Simulation summary

Q: What does HSE06 hybrid DFT give for the (1-10) C8H8NO9Pr surface (P-1, no. 2) (terminated by a half-occupied layer of H over C, H, HO, 2 H, CO, C and CHO3, from the bulk band edges) (remark: 4f levels left out)?
A: The ionization potential is 6.1 eV.

Task: estimate the HSE06 hybrid DFT result for a (10-10)-oriented surface of Ba3Cr2WO9 (barium chromium tungsten oxide) (P63/mmc, no. 194) (terminated by 2 O over Ba2Cr2O2, from the bulk band edges).
Answer: ionization potential 5.2 eV

Q: What does r2SCAN meta-GGA give for the (11-2) surface of La5Nb2O12 (C2/m) (ending in O over NbO4, from the bulk band edges)?
A: The ionization potential is 3.2 eV.

Task: estimate the r²SCAN+U result for a (110)-oriented surface of LiMn2O4 (lithium manganese oxide) (C2/m, no. 12) (terminated by a half-occupied layer of Mn over Li, from the bulk band edges).
Answer: ionization potential 3.9 eV

Q: What does HSE06 hybrid DFT give for a (100)-oriented surface of MnInAlTe4 (manganese indium aluminum telluride) (I-4, no. 82) (terminated by a half-occupied layer of Te over MnInAl, from the bulk band edges)?
A: The ionization potential is 6.4 eV.

Q: What does r2SCAN meta-GGA give for a (0001)-oriented surface of Nd3CuSnS7 (neodymium copper tin sulfide) (P63, no. 173) (terminated by a half-occupied layer of S over Cu, from the bulk band edges) (remark: 4f levels left out)?
A: The ionization potential is 5.3 eV.

Q: What does HSE06 hybrid DFT give for the (112) ordered Mg0.5Cd0.5S surface (P-4m2, no. 115) (terminated by MgCdS2 over MgCdS2, from the bulk band edges)?
A: The ionization potential is 6.9 eV.

Q: What does HSE06 hybrid DFT give for a (100)-oriented surface of PbAl2O4 (lead aluminum oxide) (Ama2, no. 40) (terminated by AlO over O, from the bulk band edges)?
A: The ionization potential is 7.8 eV.

Q: What does HSE06 hybrid DFT give for the (01-12) jarosite-type KFe3Se2O14H6 surface (terminated by 2 O over 2 H, from the bulk band edges)?
A: The ionization potential is 7.8 eV.

Q: What does HSE06 hybrid DFT give for the (100) alpha-ZnP2O6 surface (terminated by a half-occupied layer of Zn over O, from the bulk band edges)?
A: The ionization potential is 8.1 eV.

Task: estimate the HSE06 hybrid DFT result for the (100) delta-SrSiO3 surface (terminated by O over O and Sr, from the bulk band edges).
Answer: ionization potential 7.9 eV

Task: estimate the HSE06 hybrid DFT result for the (102) ordered CdSe0.5S0.5 surface (I-42d, no. 122) (terminated by Cd2SeS over Cd2SeS, from the bulk band edges).
Answer: ionization potential 6.5 eV

Q: What does r²SCAN+rVV10 give for a (10-10)-oriented surface of NiSc7Br12 (nickel scandium bromide) (R-3, no. 148) (terminated by Br over Br, Br, Sc, Br, Sc, Br, ScBr and NiSc, from the bulk band edges)?
A: The ionization potential is 4.0 eV.

Q: What does r2SCAN meta-GGA give for the (001) surface of K2Y4Cu4Se9 (C2/m) (ending in Se over Y, from the bulk band edges)?
A: The ionization potential is 5.1 eV.

Task: estimate the HSE06 hybrid DFT result for a (001)-oriented surface of SrGa2As2 (strontium gallium arsenide) (P2/m, no. 10) (terminated by Ga over As and Sr, from the bulk band edges).
Answer: ionization potential 3.5 eV

Task: estimate the r²SCAN+U result for the (001) surface of Ca2MnWO6 (P21/c) (ending in O over O and MnW, from the bulk band edges).
Answer: ionization potential 5.4 eV

Q: What does HSE06 hybrid DFT give for a (100)-oriented surface of Ba2YInTe5 (barium yttrium indium telluride) (Cmc21, no. 36) (terminated by a half-occupied layer of Ba2YInTe5 over Ba2YInTe5, from the bulk band edges)?
A: The ionization potential is 5.0 eV.

Q: What does r2SCAN meta-GGA give for the (101) Al2IrRhFe2Ti2 surface (P-4m2, no. 115) (terminated by 2 Fe over 2 Al, from the bulk band edges)?
A: The ionization potential is 4.0 eV.

Task: estimate the r2SCAN meta-GGA result for the (100) triclinic Ca5As3O12F apatite surface (terminated by a half-occupied layer of Ca over 2 O, O and Ca3As3O4F, from the bulk band edges).
Answer: ionization potential 6.5 eV

Q: What does r2SCAN meta-GGA give for the (0001) surface of CrN2 (P63/mmc) (ending in N over Cr, from the bulk band edges)?
A: The ionization potential is 7.0 eV.

Q: What does HSE06 hybrid DFT give for a (10-11)-oriented surface of Co2Sn3Te3 (cobalt tin telluride) (R-3, no. 148) (terminated by a half-occupied layer of Sn2Te2 over SnTe2, from the bulk band edges)?
A: The ionization potential is 5.1 eV.

Task: estimate the HSE06 hybrid DFT result for the (110) surface of HgCd3Te4 (I-42m) (ending in HgCdTe2 over Cd2Te2, from the bulk band edges).
Answer: ionization potential 5.7 eV

Task: estimate the r2SCAN meta-GGA result for a (101)-oriented surface of cupromolybdite (Mo2Cu3O9) (terminated by 2 O (out of 3 O) over Cu, 2 O (out of 3 O), Mo (out of MoO), O (out of MoO), O (out of 3 O), Mo, O (out of 3 O) and O, from the bulk band edges).
Answer: ionization potential 7.2 eV

Task: estimate the HSE06 hybrid DFT result for a (001)-oriented surface of Li3Ba2TaN4 (lithium barium tantalum nitride) (C2/c, no. 15) (terminated by Li over BaN, from the bulk band edges).
Answer: ionization potential 3.4 eV

Task: estimate the r2SCAN meta-GGA result for the (110) CuBa2Ge2O7 surface (P-421m, no. 113) (terminated by GeO over 2 O, from the bulk band edges).
Answer: ionization potential 6.1 eV

Q: What does r2SCAN meta-GGA give for the (10-12) Na3La9O27B8 surface (P-62m, no. 189) (terminated by O (out of O2B) over a half-occupied layer of O, LaO, OB (out of O2B) and NaLaO4B2, from the bulk band edges)?
A: The ionization potential is 5.6 eV.

Q: What does HSE06 hybrid DFT give for the (01-1) surface of CaH4As2O8 (P-1) (ending in H (out of HO) over O (out of HO), O, half a plane of H, As, H (out of HO), O, O (out of HO) and O, from the bulk band edges)?
A: The ionization potential is 8.4 eV.

Task: estimate the r2SCAN meta-GGA result for a (103)-oriented surface of Li2CuO2 (lithium copper oxide) (Immm, no. 71) (terminated by Li over O, from the bulk band edges).
Answer: ionization potential 4.4 eV

Task: estimate the HSE06 hybrid DFT result for the (001) CaZnFeAs2O10 surface (P-1, no. 2) (terminated by a half-occupied layer of CaO2 over As, from the bulk band edges).
Answer: ionization potential 7.3 eV

Q: What does HSE06 hybrid DFT give for the (102) ordered Al2CSe0.5S0.5 surface (I-4, no. 82) (terminated by Al over Al2C2SeS, from the bulk band edges)?
A: The ionization potential is 6.2 eV.

Q: What does HSE06 hybrid DFT give for a (111)-oriented surface of Rb2NaMoF6 (rubidium sodium molybdenum fluoride) (Fm-3m, no. 225) (terminated by a half-occupied layer of Na over RbF3, from the bulk band edges)?
A: The ionization potential is 3.6 eV.

Q: What does r2SCAN meta-GGA give for the (100) AlZn2O2N surface (Cmc21, no. 36) (terminated by ZnO over AlN, from the bulk band edges)?
A: The ionization potential is 5.9 eV.